First-principles data

According to MS-B86bl, C11b molybdenum digermanide (sheared by +3% between the [001] and [100] axes) has a density of states within about 0.2 eV of the Fermi level of 0.186 states/eV per atom, a mean Fermi velocity of 4.105 10⁵ m/s, an energy relative to the unstrained cell of 7.749 meV/atom and a shear stress of 5.207 GPa.
According to HSE06, ScAuZn2 in I4/mmm, no. 139 (fixed ScIrZn2 cell) has a density of states within about 0.2 eV of the Fermi level of 0.303 states/eV per atom and a mean Fermi velocity of 6.399 10⁵ m/s.
At the r2SCAN+SOC level, ordered Sn0.5Ge0.4Si0.1 in Imm2, no. 44 (pressure: 4 GPa) shows a density of states within about 0.2 eV of the Fermi level of 0.042 states/eV per atom.
At the LDA level, ZnAl3 in C2/m, no. 12 shows a density of states within about 0.2 eV of the Fermi level of 0.361 states/eV per atom and a mean Fermi velocity of 12.38 10⁵ m/s.
According to AM05, CoPdCu2In in P3m1 (on the lattice of CoPdAu2In) has a density of states within about 0.2 eV of the Fermi level of 1.408 states/eV per atom, a spin polarisation near the Fermi level of -71.25 % and a largest spin moment on one atom of 1.905 μB.
According to optB88-vdW, rutile ruthenium(IV) oxide (+1% (110) biaxial strain) has a density of states within about 0.2 eV of the Fermi level of 0.581 states/eV per atom.
At the PBEsol level, Sn4S5 in I4/m, no. 87 shows a density of states within about 0.2 eV of the Fermi level of 0.420 states/eV per atom, a shear modulus (Hill average) of 21.33 GPa, a Young's modulus (Hill average) of 56.43 GPa, an elastic constant C11 of 95.68 GPa, an elastic constant C12 of 31.37 GPa and an elastic constant C13 of 28.56 GPa.
According to LAK, PtNi3Ge2Si2 in Amm2, no. 38 has a density of states within about 0.2 eV of the Fermi level of 0.268 states/eV per atom.
At the optB88-vdW level, CaMgScIn in F-43m, no. 216 shows a density of states within about 0.2 eV of the Fermi level of 0.677 states/eV per atom and a mean Fermi velocity of 2.944 10⁵ m/s.
According to r2SCAN, LaRuC2 in Amm2, no. 38 has a density of states within about 0.2 eV of the Fermi level of 0.384 states/eV per atom, a mean Fermi velocity of 3.969 10⁵ m/s, a Drude plasma energy (mean over directions) of 3.508 eV and a resistivity times mean free path, ρλ (mean over directions) of 18.67 10⁻¹⁶ Ω m².
According to PBEsol, ScNiCuZn in F-43m, no. 216 has a density of states within about 0.2 eV of the Fermi level of 0.575 states/eV per atom, a mean Fermi velocity of 5.285 10⁵ m/s, a shear modulus (Hill average) of 40.14 GPa, a Young's modulus (Hill average) of 108.9 GPa, a Drude plasma energy (mean over directions) of 5.773 eV and a resistivity times mean free path, ρλ (mean over directions) of 8.382 10⁻¹⁶ Ω m².
According to PBEsol, Pt3Ag2 in P-3m1, no. 164 has a density of states within about 0.2 eV of the Fermi level of 0.834 states/eV per atom, a Drude plasma energy (mean over directions) of 6.795 eV, a Drude plasma energy (in the basal plane) of 7.621 eV, a Drude plasma energy (along c) of 4.726 eV, a resistivity times mean free path, ρλ (mean over directions) of 7.068 10⁻¹⁶ Ω m² and a resistivity times mean free path, ρλ (in the basal plane) of 5.919 10⁻¹⁶ Ω m².
At the PBEsol level, Ti3Pt4 in I4/mmm shows a density of states within about 0.2 eV of the Fermi level of 0.789 states/eV per atom, a shear modulus (Hill average) of 59.30 GPa, a Young's modulus (Hill average) of 161.6 GPa, an elastic constant C11 of 223.2 GPa, an elastic constant C12 of 197.9 GPa and an elastic constant C13 of 152.4 GPa.
According to BLYP, Al5P3NSb in R3m, no. 160 has a density of states within about 0.2 eV of the Fermi level of 0.081 states/eV per atom.
At the PBEsol level, ordered Sn0.5Ge0.25Si0.25 in Pmm2, no. 25 shows a density of states within about 0.2 eV of the Fermi level of 0.070 states/eV per atom, a shear modulus (Hill average) of 31.26 GPa, a Young's modulus (Hill average) of 78.99 GPa, a Poisson's ratio (Hill average) of 0.263, a Vickers hardness (empirical estimate) of 4.720 GPa and a longitudinal speed of sound in a polycrystal of 4.380 km/s.
According to r2SCAN-L, Ti6SiAs in Pm-3, no. 200 has a density of states within about 0.2 eV of the Fermi level of 1.488 states/eV per atom.
According to PBEsol, Ti2VSi2 in P4/mbm, no. 127 ([110] axis strained uniaxially by +1%) has a density of states within about 0.2 eV of the Fermi level of 0.544 states/eV per atom, an energy relative to the unstrained cell of 1.194 meV/atom and a uniaxial stress, positive in tension of 2.673 GPa.
At the LDA level, TiTaNb2Ge2 in P4mm, no. 99 shows a density of states within about 0.2 eV of the Fermi level of 0.504 states/eV per atom.
According to SCAN, ω-titanium has a density of states within about 0.2 eV of the Fermi level of 0.857 states/eV per atom and a mean Fermi velocity of 2.286 10⁵ m/s.
At the HSE06 level, WFe3Si2 in P4/mmm, no. 123 shows a density of states within about 0.2 eV of the Fermi level of 0.258 states/eV per atom.
At the r2SCAN+SOC level, HfZr2Al in I4/mmm, no. 139 shows a density of states within about 0.2 eV of the Fermi level of 0.774 states/eV per atom and a mean Fermi velocity of 3.399 10⁵ m/s.
According to SCAN+rVV10, Fe5Ni in P4/mmm, no. 123 ([001] axis strained uniaxially by +3%) (remark: not the ground state) has a density of states within about 0.2 eV of the Fermi level of 0.650 states/eV per atom, a spin polarisation near the Fermi level of -57.30 % and a largest spin moment on one atom of 2.818 μB.
According to LDA, Au3AgZn2 in P4/mmm has a density of states within about 0.2 eV of the Fermi level of 0.243 states/eV per atom.
According to TM, W6GeSi2 in P-62m, no. 189 (fixed Ti6GeSi2 cell) has a density of states within about 0.2 eV of the Fermi level of 0.634 states/eV per atom.